DFT results

| Compound | Space group | Case | Functional | Remark | Result |
|---|---|---|---|---|---|
| BaAg2SiTe4 | I222 | - | SCAN | doubtful: it includes the strain energy of another functional's geometry | enthalpy of formation -0.58 eV per atom |
| trigonal ZrSn2S5Se | P3m1, #156 | (0001) plane strained biaxially by +1.6% | HSE06+D3(BJ) | - | average volume per atom 22.5 Å³/atom |